Computed values

Formula & Symmetry & System & Method & Remark & Result \\
\hline
a-InZnO (In:Zn = 1:1) & - & O atom (bonded to 2 In and 2 Zn; 2.92 Å from the defect) at interstitial H (charge +1; as a hydroxyl; nearest metals Zn at 2.4 Å, In at 2.5 Å, Zn at 2.6 Å, In at 2.6 Å and In at 2.7 Å) & r²SCAN & not checked against measurements; a learned potential made the glass; without the cell's charged background, about 0.2 eV higher per unit of positive charge; with the core hole its sign may differ & initial-state O 1s binding-energy shift (relative to its element's mean in the defect-free film) -0.06 eV; initial-state O 1s binding-energy shift (relative to the same atom without the defect) -0.08 eV \\
2H-WSe2 & P63/mmc & Ba on W's site, in the growth that favours it most, with chemical potentials relative to the elements of -4.64 eV for Ba and -1.56 eV for W & r2SCAN+rVV10 with HSE06 band edges & not converged with the cell's size; not checked against measurements & formation energy with Fermi level at valence band top (charge 0) 7.82 eV \\
substrate-free ZrO₂ film 6 cation layers thick, cut parallel to the (001) plane of the tetragonal P42/nmc crystal & - & indexed on a 3.6 × 3.6 × 5.2 Å cell, with 1 H2O taken up on each face per 26 Å² cell & one-shot HSE06 on r2SCAN+rVV10 orbitals and geometries & the same calculation in r2SCAN+rVV10 missed its lab check; the film left that phase as it relaxed, and what it became depends on the search & energy change from the bare film (per H2O taken up, negative if favorable) -1.659 eV \\
GeH(NH₂) + H⁺ + 2e⁻ channel in the electron ionization of gas-phase GeH₂(NH₂) & - & - & PBE0-D3(BJ)//ωB97X-D3(BJ) & not checked against measurements & thermochemical threshold energy at 0 K 15.36 eV \\
Sc₆Pb₅ & Ibam & r2SCAN structure, axes c < a < b & GGA-PBEsol & - & mean Fermi velocity 1.98 ×10⁵ m/s \\
rutile-structured TiO₂ with 1 lutetium substituted for titanium and 1 interstitially incorporated hydrogen per 8 formula units & - & lowest arrangement found, stress-free, space group P1, the ideal rutile cell's axes a ≤ b & r2SCAN+rVV10 & this method missed its lab check; undoped rutile TiO2 comes out much too soft & soft-mode frequency along a 171 cm-1; soft-mode frequency along b 171 cm-1; soft-mode frequency along c 101 cm-1; soft-mode share of the ionic permittivity along a 0.63; soft-mode share of the ionic permittivity along b 0.60; soft-mode share of the ionic permittivity along c 0.20 \\
zincblende CdS & - & carbon dopant on a sulfur site & HSE & - & emission width at 300 K (hole capture at charge -1) 0.38 eV \\
gaseous Ir(EtCp)2⁻ & - & singlet, anion of: bis(ethylcyclopentadienyl)iridium & ωB97X-D3(BJ) & - & zero-point energy 7.592 eV \\
Si vacancy near the interface of pseudomorphic Si₀.₇₅Ge₀.₂₅ on Si(001) & - & 3.4 Å into the Si0.75Ge0.25 from interface 1, at a site bonded to 4 Si & HSE & one site in one model & net spin moment (charge state 0) 0.00 μB; shortest distance across the vacancy, Si-Si (charge state 0) 2.83 Å \\
SiCl₄ adspecies on the Si termination of Mo₃Si(110) & - & - & RPBE//rev-vdW-DF2 & the same calculation in rev-vdW-DF2 missed its lab check & adsorption energy (negative if bound) 0.30 eV; formation energy (against HCl(g), SiH4(g) and H2(g)) -2.45 eV \\
gas-phase ligand exchange MoH2Cp2 + AlI3 → MoHCp2I + AlHI2 & - & - & ωB97X-D3(BJ) & - & Mo-H distance (reacting bond in the first reactant) 1.67 Å; Mo-H Mayer bond order (reacting bond in the first reactant) 0.84; Hirshfeld charge on the Mo in the first reactant 0.35 e; Al-I distance (reacting bond in the second reactant) 2.43 Å; Al-I Mayer bond order (reacting bond in the second reactant) 1.29; Hirshfeld charge on the Al in the second reactant 0.35 e \\
Mo(NH₂)F₅* rearrangement to Mo(HF)(NH)F₄* over Mo/N-terminated β-Mo₂N(001) & - & - & harmonic transition-state theory on r2SCAN+rVV10//rev-vdW-DF2 & the same calculation in rev-vdW-DF2 missed its lab check on barriers; may include the slab's own magnetism; only an estimate, as no saddle converged; further bonds break past the saddle & log10 of the forward rate constant in s⁻¹ (200 °C) -2.2; log10 of the forward rate constant in s⁻¹ (300 °C) 0.7; log10 of the forward rate constant in s⁻¹ (400 °C) 2.7 \\
gaseous VCl3(NMe2) & - & name: trichloro(dimethylamido)vanadium & ωB97X-D3(BJ) & - & shortest V-Cl distance (center to ligand) 2.155 Å; longest V-Cl distance (center to ligand) 2.166 Å; V-N distance 1.771 Å; smallest Cl-V-Cl angle 110 degrees; largest Cl-V-Cl angle 115 degrees; smallest Cl-V-N angle 105 degrees \\
ZnInGaO4 & R3m & As on Ga's site, ordered model, charge +2, no free-carrier scattering, averaged over directions & r2SCAN + T-matrix and Boltzmann transport & this method missed its lab check on dopants that give free carriers; the defect's scattering is probably a little low; the real, disordered material conducts heat much less well & lattice thermal conductivity at 300 K (1e17 defects/cm³) 24.8 W/(m K); lattice thermal conductivity at 300 K (1e18 defects/cm³) 24.7 W/(m K); lattice thermal conductivity at 300 K (1e19 defects/cm³) 24.5 W/(m K); lattice thermal conductivity at 300 K (1e20 defects/cm³) 22.4 W/(m K); lattice thermal conductivity at 300 K (1e21 defects/cm³) 15.5 W/(m K) \\
adsorbate-free Ag(111) surface & - & ordered monolayer of the thiol C12H26S (R-SH → RS* + ½ H2, R = dodecyl), 5.56 molecules per nm², 2 per cell & optB88-vdW on rev-vdW-DF2 geometries & not checked against measurements; noisy by about 0.05 eV & work function of the uncoated surface 4.79 eV \\
substitutional ruthenium impurity on a host site 2.2 Å below the stepped (211) face of iridium & - & - & BEEF-vdW on rescaled rev-vdW-DF2 geometries & the same calculation in rev-vdW-DF2 missed its lab check on pure metals & substitution energy (Ru taken from solid Ru, Ir returned to solid Ir) -0.20 eV; segregation energy (from the like site 4.6 Å deep, negative if this site is favored) -0.04 eV \\
additional copper atom in the amorphous Zn₂SiO₄ matrix & - & charge +2, mean over cells' lowest sites & r²SCAN & this method missed its lab check; a learned potential made the glass & distance from Cu to its nearest atom 1.83 Å \\
near-interface Ga vacancy in a pseudomorphic Al₀.₅Ga₀.₅N/GaN(0001) heterostructure & - & 6.0 Å into the Al0.5Ga0.5N from interface 2, the N face, (000-1), of GaN against Al0.5Ga0.5N, at a site bonded to 4 N, Fermi level at the VBM of GaN, against α-Ga & r²SCAN & one site in one model; a nearby site is lower; a lower state of another sort isn't counted; not checked against measurements & formation energy (charge -3) 10.73 eV \\
Pca2₁ Hf₀.₇₅Zr₀.₂₅O₂ with 6.25% La on cation sites, compensated by vacancies on 1.56% of O sites & - & stress-free, one quasi-random Hf23Zr7La2O63 cell, single domain, axis 1 the long one and 3 along the polarization as counted from fluorite & r²SCAN & not checked against measurements & piezoelectric constant e33 -1.35 C/m²; piezoelectric constant e31 -1.84 C/m²; piezoelectric constant e32 -1.60 C/m²; piezoelectric constant e15 -0.36 C/m²; piezoelectric constant e24 0.60 C/m² \\
the aqueous cleavage of the Si-Ge bond of Si(OH)3-GeH3 (a cluster model of SiGe) by OH⁻ & - & 3 further explicit waters, etchant at 1 mol/L, associative path & r2SCAN-D4/SMD//B3LYP-D4 & this method missed its lab check & Gibbs energy of the reactant complex relative to the separated reactants (25 °C) -22.3 kJ/mol; Gibbs energy of the first transition state relative to the separated reactants (Si-O forms and H transfer, 25 °C) 32.7 kJ/mol; Gibbs energy of the first intermediate relative to the separated reactants (adduct, 25 °C) 5.8 kJ/mol; Gibbs energy of the second transition state relative to the separated reactants (Si-Ge breaks, 25 °C) 6.9 kJ/mol; Gibbs energy of the second intermediate relative to the separated reactants (with the bond broken and a new group on the center, 25 °C) -46.4 kJ/mol; Gibbs energy of the third transition state relative to the separated reactants (H transfer, 25 °C) -38.1 kJ/mol \\
chlorine substituting for oxygen in amorphous Ga₂O₃ & - & at an O site originally bonded to Ga at 1.79 Å, Ga at 1.86 Å, Ga at 1.98 Å, Fermi level at the conduction band minimum, against ½Cl2 and ½O2 & HSE06 (relaxed in HSE06) & a learned potential made the glass; not checked against measurements; one site in one model; the ion has left its site, so it's more like an interstitial near a neutral vacancy; includes a lasting rearrangement of the glass & formation energy (charge -1) 2.91 eV \\
β-Si₃N₄(0001) surface with 6.0 NH₂/nm² and 6.0 NH/nm² & - & reaction N-H* + ZnEt2 → N-ZnEt* + C2H6 (first ligand exchange), 1.50 nm² cell & transition-state theory on ωB97M-V//r2SCAN+rVV10 with a CCSD(T) cluster correction & r2SCAN+rVV10 missed its lab check on barriers & log10 of the rate of crossing the barrier in s⁻¹ (from the gas at 1 Torr, per free site, 100 °C) -6.9; log10 of the rate of crossing the barrier in s⁻¹ (from the gas at 1 Torr, per free site, 200 °C) -5.4; log10 of the rate of crossing the barrier in s⁻¹ (from the gas at 1 Torr, per free site, 300 °C) -4.3; log10 of the rate of crossing the barrier in s⁻¹ (from the gas at 1 Torr, per free site, 400 °C) -3.6; log10 of the rate constant of crossing the barrier in s⁻¹ (from the adsorbed state, 100 °C) -4.8; log10 of the rate constant of crossing the barrier in s⁻¹ (from the adsorbed state, 200 °C) -1.1 \\
TaI₅(g) + 13/12 Si₃H₈(g) → TaSi₂(s) + 5/4 SiI₄(g) + 13/3 H₂(g) & - & - & optB88-vdW//rev-vdW-DF2 & this method missed its lab check, putting depositions too far uphill & electronic reaction energy -1.31 eV; reaction free energy with each gas at 1 bar (200 °C) -3.04 eV; reaction free energy with each gas at 1 bar (300 °C) -3.36 eV; reaction free energy with each gas at 1 bar (400 °C) -3.68 eV \\
CH₂NH/ScSi(010) (Sc/Si-terminated, axis convention c < a < b) & - & - & r2SCAN+rVV10//rev-vdW-DF2 & the same calculation in rev-vdW-DF2 missed its lab check & adsorption energy (negative if bound) -1.88 eV; formation energy (against CH4(g), NH3(g) and H2(g)) 0.81 eV \\